{"compound": "trigonal Cs2LiIrBr6 (cesium lithium iridium bromide)", "space_group": "P-3m1", "system": "(11-20) facet, t_film = 11.2 Å", "method": "HISS", "IP [eV]": 6.7}
{"compound": "orthorhombic Ba5SSe4", "space_group": "Immm", "system": "(100) facet, t_film = 6.9 Å", "method": "GAM", "IP [eV]": 3.5}
{"compound": "trigonal GaSiO3", "space_group": "P-31m", "system": "(11-20) facet, t_film = 9.4 Å", "method": "PBEsol+D3(BJ)", "IP [eV]": 7.4}
{"compound": "Pt3TeS2Se3", "system": "sheet", "method": "r2SCAN meta-GGA", "remark": "doubtful", "IP [eV]": 5.7}
{"compound": "trigonal Th2N2S", "space_group": "P-3m1", "system": "(11-20) facet, t_film = 4.0 Å", "method": "HISS+SOC", "IP [eV]": 4.7}
{"compound": "tetragonal potassium manganese chloride (KMnCl3)", "space_group": "P4/mbm", "system": "(100) facet, t_film = 3.4 Å", "method": "BLYP", "remark": "not the ground state", "IP [eV]": 4.5}
{"compound": "orthorhombic Rb2PdSSe", "space_group": "Imm2", "system": "(100) facet, t_film = 7.4 Å", "method": "DFT (PBEsol)", "IP [eV]": 2.8}
{"compound": "trigonal Pb3Sn3S2Se4", "space_group": "P-3m1", "system": "(10-10) facet, t_film = 3.6 Å", "method": "vdW-DF3-opt1", "IP [eV]": 4.8}
{"compound": "tetragonal RaSr2F6 (radium strontium fluoride)", "space_group": "I4/mmm", "system": "(100) facet, t_film = 6.3 Å", "method": "HSE06 hybrid DFT", "IP [eV]": 7.5}
{"compound": "monoclinic InAlSe2 (indium aluminum selenide)", "space_group": "C2/c", "system": "(001) facet, t_film = 9.8 Å", "method": "HISS", "IP [eV]": 5.5}
{"compound": "monoclinic MgFeF4 (magnesium iron fluoride)", "space_group": "C2/c", "system": "(001) facet, t_film = 5.3 Å", "method": "BEEF-vdW", "IP [eV]": 4.9}
{"compound": "tetragonal hafnium germanate (HfGeO4)", "space_group": "P-42_1m", "system": "(100) facet, t_film = 4.6 Å", "method": "rSCAN", "IP [eV]": 8.2}
{"compound": "orthorhombic CaSn2Te3 (calcium tin telluride)", "space_group": "Immm", "system": "(010) facet, t_film = 9.4 Å", "method": "HSE03", "IP [eV]": 4.3}
{"compound": "monoclinic BaRu2O8 (barium ruthenium oxide)", "space_group": "C2/m", "system": "(110) facet, t_film = 9.4 Å", "method": "HSE06 hybrid DFT", "IP [eV]": 7.1}
{"compound": "trigonal Al2Si2P3Br3", "space_group": "P31m", "system": "sheet, number of layers: 3", "method": "mTASK", "remark": "doubtful", "IP [eV]": 6.5}
{"compound": "orthorhombic CdHgS2 (cadmium mercury sulfide)", "space_group": "Pmc2_1", "system": "(010) facet, t_film = 14.3 Å", "method": "PBEsol+D3(BJ)", "IP [eV]": 5.9}
{"compound": "orthorhombic Pb2SBr2", "space_group": "Cmcm", "system": "sheet, 1L nanosheet", "method": "DFT-LDA", "IP [eV]": 5.4}
{"compound": "TlInF3", "space_group": "C2/m", "system": "(010) surface, 6.5 Å film", "method": "DFT (PBEsol)", "IP [eV]": 5.4}
{"compound": "In2AsSb", "space_group": "I-42d", "system": "(110) surface, 13.4 Å film", "method": "HSE06 hybrid DFT", "IP [eV]": 5.0}
{"compound": "tetragonal Cs4TlCl5 (cesium thallium chloride)", "space_group": "I4", "system": "(110) facet, t_film = 22.7 Å", "method": "DFT-LDA", "IP [eV]": 5.3}
{"compound": "orthorhombic NiSiSe", "space_group": "Pca2_1", "system": "(010) facet, t_film = 11.4 Å", "method": "DFT (PBEsol)", "IP [eV]": 5.0}
{"compound": "scheelite-type barium tungstate", "space_group": "I4_1/a", "system": "(001) facet, t_film = 9.4 Å", "method": "DFT (PBEsol)", "IP [eV]": 7.0}
{"compound": "ScCoP", "space_group": "Pnma", "system": "(010) surface, 7.4 Å film", "method": "r²SCAN+rVV10", "IP [eV]": 4.1}
{"compound": "monoclinic CuSe2Cl", "space_group": "P2_1/c", "system": "sheet, number of layers: 2", "method": "HISS+SOC", "IP [eV]": 6.8}